DFT results

Crystal	Symmetry	System	Theory	Result	lab value
AgCuIn$_2$Se$_2$Te$_2$	No. 5	-	r2SCAN meta-GGA	lattice constant a 8.652 Å; lattice constant b 12.28 Å; lattice constant c 6.154 Å; density 5.804 g/cm³; mean distance to the nearest neighbour 2.558 Å; β of the conventional cell 134.6 °	-
GdPd$_2$In	No. 71	-	DFT (PBEsol)	lattice constant a 4.751 Å; lattice constant b 4.752 Å; lattice constant c 6.751 Å; density 10.57 g/cm³; mean distance to the nearest neighbour 2.913 Å; mean distance from Pd to its 8 nearest neighbours 2.914 Å	-
In$_3$BN$_2$P$_2$	No. 115	-1.5% biaxial strain in the (001) plane	r2SCAN meta-GGA	lattice constant a 3.500 Å; lattice constant c 10.78 Å; density 5.599 g/cm³; mean distance to the nearest neighbour 2.121 Å; shortest distance from B to its first shell of neighbours 2.049 Å; longest distance from B to its first shell of neighbours 2.049 Å	-
Zr$_2$Ta$_2$Rh	No. 139	-	r2SCAN meta-GGA	lattice constant a 3.333 Å; lattice constant c 16.82 Å; density 11.50 g/cm³; mean distance to the nearest neighbour 2.838 Å	-
PdFeOTe	P4/nmm	at 4.5 GPa	DFT (PBEsol)	lattice constant a 3.836 Å; lattice constant c 8.112 Å; density 8.508 g/cm³; mean distance to the nearest neighbour 2.296 Å; shortest distance from Pd to its first shell of neighbours 2.652 Å; longest distance from Pd to its first shell of neighbours 2.713 Å	-
Rb$_2$PbCd$_2$Se$_4$	No. 12	-	HSE06 hybrid DFT	lattice constant a 16.70 Å; lattice constant b 4.412 Å; lattice constant c 8.273 Å; density 5.303 g/cm³; mean distance to the nearest neighbour 2.886 Å; β of the conventional cell 109.2 °	-
AuAsTe4	C2/m	+0.75% uniaxial strain along [100]	DFT (PBEsol)	lattice constant a 12.69 Å; lattice constant b 4.184 Å; lattice constant c 7.117 Å; density 8.294 g/cm³; mean distance to the nearest neighbour 2.831 Å; shortest distance from Au to its first shell of neighbours 2.805 Å	-
PbGe$_2$Te$_3$	No. 8	+2% biaxial strain in the (001) plane	r2SCAN meta-GGA	lattice constant a 7.402 Å; lattice constant b 13.26 Å; lattice constant c 4.519 Å; density 6.381 g/cm³; mean distance to the nearest neighbour 2.846 Å; shortest distance from Te to its first shell of neighbours 2.778 Å	-
SiP	R-3m	-	r2SCAN+D3(BJ)	lattice constant a 3.516 Å; lattice constant c 22.62 Å; density 2.430 g/cm³; mean distance to the nearest neighbour 2.255 Å; shortest distance from P to its first shell of neighbours 2.255 Å; longest distance from P to its first shell of neighbours 2.255 Å	SiP (Cmc21): density = 2.4 g/cm³ (powder)
galena (PbS)	Fm-3m	-	r2SCAN+rVV10	lattice constant a 5.942 Å; density 7.576 g/cm³; mean distance to the nearest neighbour 2.971 Å; shortest distance from Pb to its first shell of neighbours 2.971 Å; longest distance from Pb to its first shell of neighbours 2.971 Å	a = 5.931 Å (NaCl type), density = 7.58 g/cm³ (galena, 298 K, approximate)
KNaO	No. 129	-	HSE06 hybrid DFT	lattice constant a 3.989 Å; lattice constant c 6.220 Å; density 2.620 g/cm³; mean distance to the nearest neighbour 2.471 Å	a = 4.002, c = 6.214 Å (anti-PbFCl)
ordered In$_{0.5}$Al$_{0.5}$P	No. 115	at 1 GPa	HSE06 hybrid DFT	lattice constant a 4.000 Å; lattice constant c 11.34 Å; density 3.730 g/cm³; mean distance to the nearest neighbour 2.432 Å; shortest distance from In to its first shell of neighbours 2.516 Å; longest distance from In to its first shell of neighbours 2.525 Å	-
Sn$_3$SeS$_5$	No. 146	-	r2SCAN+D3(BJ)	lattice constant a 6.384 Å; lattice constant c 18.05 Å; density 4.656 g/cm³; mean distance to the nearest neighbour 2.581 Å; shortest distance from Sn to its first shell of neighbours 2.568 Å; longest distance from Sn to its first shell of neighbours 2.683 Å	-
InGaAl2N4	P-42m	at 5 GPa	r2SCAN meta-GGA	lattice constant a 4.521 Å; lattice constant c 4.517 Å; density 5.297 g/cm³; mean distance to the nearest neighbour 1.927 Å; shortest distance from Al to its first shell of neighbours 1.893 Å; longest distance from Al to its first shell of neighbours 1.893 Å	-
Cd2ZnTe3	P3m1	-	HSE06 hybrid DFT	lattice constant a 4.537 Å; lattice constant c 11.17 Å; density 5.611 g/cm³; mean distance to the nearest neighbour 2.751 Å; shortest distance from Zn to its first shell of neighbours 2.662 Å; longest distance from Zn to its first shell of neighbours 2.737 Å	-
TiIrSi$_2$	No. 26	-	r2SCAN meta-GGA	lattice constant a 3.835 Å; lattice constant b 4.636 Å; lattice constant c 6.346 Å; density 8.720 g/cm³; mean distance to the nearest neighbour 2.390 Å	-